amorphous Al₂O₃ film on amorphous SiO₂, O atom (bonded to 3 Al at 1.74 to 1.85 Å; 4.5 Å from the defect's centre; 5.3 Å into the amorphous Al2O3 from the interface) at an O vacancy (charge 0; 3.7 Å into the amorphous Al2O3 from the interface) in a stack by HSE06 ΔSCF (remark: atoms' shifts narrowly missed their lab check; one small model of the interface) => O 1s chemical shift relative to the same atom in the absence of the defect -0.02 eV
α-GaN, In–Mn defect pair (In_Ga–Mn_Ga), charge +1, spin 3/2, about C1 symmetry, nucleus: Ga with 4 N at 1.93 to 2.00 Å, 3.15 Å from the atom with the most spin by PBEsol on HSE06 geometries => ⁶⁹Ga quadrupole coupling constant 15.5 MHz, spin-up minus spin-down electron count in the atom's Voronoi cell 0.009 electrons
clean monoclinic HfO₂(001) slab, C atom (in C4F4; bonded to 2 F and C, and to O of the surface) of reacted hexafluorobutadiene (split into C4F4 (on Hf and O) and 2 × F (on Hf)), at a coverage of 0.95/nm² by r2SCAN ΔSCF on r2SCAN+rVV10 geometries (remark: not checked against measurements; the surface is metastable, as it has a lower form; other products may be lower) => ΔBE_initial-state(C 1s) vs. C bonded to 2 F and C in C₄F₆(g) 1.48 eV
dissociation of Al(C₂H₅)₃* into Al(C₂H₅)₂* and C₂H₅* on the Al-terminated Al₃Ta(110) slab precovered by N(CH₃)₂ at 2.9 per nm², lateral cell area: 1.4 nm² by RPBE//rev-vdW-DF2 (remark: the layer rearranges into a higher form than its reference, and a lower one may exist; it binds differently on the clean surface; the clean surface's value is doubtful) => E_TS(covered) − E_TS(clean), both relative to the gas phase 1.73 eV
amorphous In-Zn oxide (In:Zn = 1:3), O atom (of a hydroxyl; neighbours Zn at 2.03 Å (which has 5 O), In at 2.23 Å (5 O); H at 0.977 Å; 0.98 Å from the defect) at two interstitial H from a split H2 (charge 0; as one H on metal and a hydroxyl; the metals nearest to either H are Zn at 1.6 Å, Zn at 1.7 Å, Zn at 2.5 Å, Zn at 2.5 Å and In at 2.7 Å) by LAK ΔSCF on r2SCAN geometries (remark: a learned potential made the glass; includes a lasting rearrangement of the glass) => O 1s core-level shift (CLS) from the mean O binding energy in the pristine film 1.23 eV
O interstitial in an amorphous In-Ga mixed oxide (In:Ga = 3:1 by moles of metal), at a site where it relaxes in charge state 0 to a peroxide ion, with O–In bonds of 2.09 and 2.23 Å on one O and 2.20 and 2.22 Å on the other by HSE06 (remark: a learned potential made the glass; not checked against measurements, and a related check on crystals missed; a single hole may be bound too weakly; one site in one model) => (-/2-) thermodynamic transition level below the conduction band edge 1.04 eV, (-/2-) thermodynamic transition level above the valence band edge 1.17 eV
ZrSiO4 [I41/amd], vacancy of O next to a vacancy of Si, charge -1, spin 1/2, about C1 symmetry, nucleus: Zr with 8 O at 1.92 to 2.38 Å, 4.51 Å from the atom with the most spin by PBEsol on HSE06 geometries (remark: this charge is never the stable one; the isotropic part is numerically unsure by about 3 MHz; the isotropic part lacks core polarization) => isotropic component of the ⁹¹Zr hyperfine tensor -9.89 MHz
NbP [I4₁md], NbAs prototype, [001] tensile loading, all other stresses zero by RPBE (remark: the same calculation in r2SCAN missed its lab check) => theoretical tensile strength, taken at the first true-stress peak 33.0 GPa
gallium zinc oxide (amorphous, 5 Ga per 1 Zn), metal with the most spin at an O vacancy (charge +1) by r2SCAN (remark: not checked against measurements; a learned potential made the glass; this method's Ga and In couplings were 30 to 70% too small in two measured radicals; the isotropic part lacks core polarization; such forms are almost never the stable ones; some sites may ionize in a larger cell; some sites aren't minima in HSE06) => mean signed A_iso of ⁶⁹Ga over 32 sites where that is Ga 2329 MHz, lowest isotropic ⁶⁹Ga hyperfine coupling constant among 32 sites where that is Ga 672 MHz, max. A_iso(⁶⁹Ga) of 32 sites where that is Ga 4263 MHz, scatter (1σ) of the isotropic ⁶⁹Ga hyperfine coupling over 32 sites where that is Ga 976 MHz, isotropic ⁶⁹Ga hyperfine coupling (mean over the 25 sites where it's bonded to 3 O) 2439 MHz
In [I4/mmm], bct, sheared along [11-1] on (011), all other stress components zero by r2SCAN (remark: not checked against measurements; in r2SCAN the structure is unstable, or nearly so, even before it's strained; so low a stress is rough, and there may be a later peak; the functionals may not fail in the same way; earlier instabilities weren't tested) => critical engineering shear strain at the stress peak 4.4 %
clean Mo(110), band of the Si-Cl stretch of Cl bonded to Mo and Si (mixed with the Mo-Si stretch of Si bonded to three Cl and Mo; one mode per cell) at the reacting site after the step SiCl4 → SiCl3* + Cl*, A_cell = 1.1 nm² by r2SCAN+rVV10 (remark: not checked against measurements; the product may have lower forms) => IR intensity per cell with the field normal to the surface 1.2 km/mol
bixbyite In₂O₃ [Ia-3], substitutional Tc on the In site (Tc_In), charge +2, spin 1, on the In site with 6 O at a mean 2.19 Å, about C2 symmetry, nucleus: O with 1 Tc at 1.90 Å and 3 In at 2.33 to 2.37 Å, 1.9 Å from the atom with the most spin, mean of 2 alike by HSE06 => ¹⁷O principal hyperfine coupling constant (smallest in magnitude) 0.02 MHz, intermediate-magnitude principal value of the ¹⁷O hyperfine tensor 8.38 MHz, ¹⁷O HFC principal value A_ii (greatest in magnitude) -13.7 MHz, A_iso^core(¹⁷O) 2.74 MHz
Ni₂Si [Pnma], Be interstitial defect (Beᵢ) by r2SCAN => net Bader charge of beryllium 1.57 e, atomic magnetic moment of beryllium 0 Bohr magnetons, V_rel 11.7 Å3, minimum Be-Ni distance 1.94 Å, minimum Be-Si distance 2.30 Å
a shorted capacitor of wurtzite ZnO (0001) between N-ended VN(111) electrodes, 8 cation planes thick, rock-salt VN strained to fit the film, abrupt single-domain model by r2SCAN+rVV10 (remark: this method missed its lab check; an electrode reconstructed; a band edge is near the Fermi level in r2SCAN+rVV10, so carriers may spill into the film; includes any change in the interface's bonding) => Δφ_Bn on switching P from pointing toward the electrode to pointing away from it 0.74 eV, effective screening length 0.041 Å
wet-etch scission of the Si-O bond in the silicon oxynitride cluster Si(NH₂)₂(OH)-OSiH₃ by 2 × HF, 3 more waters included explicitly, 1 mol dm⁻³ etchant with its components already associated, proceeds associatively by LC-ωPBE-D3(BJ)/SMD//B3LYP-D4 (remark: this method missed its lab check; probably overstates the barrier, as another protonated group would leave first) => largest free energy barrier at 25 °C measured from the reactants or any preceding on- or off-pathway minimum 84.2 kJ/mol, log10 of the Eyring rate constant per bond (s⁻¹) at 25 °C and 1 M preassociated etchant -2.0
IrAl [Pm-3m], Cu migration by the vacancy mechanism, on Ir's site, paired with a vacancy of Ir by r2SCAN => net atomic charge of Cu from Bader analysis, lowest-energy state -0.64 e, local magnetic moment on Cu in the most stable configuration 0 Bohr magnetons, ΔV_rel (ground state) -6.2 Å3, shortest Cu-Al distance in the lowest-energy state 2.54 Å, shortest Cu-Ir distance in the lowest-energy state 2.94 Å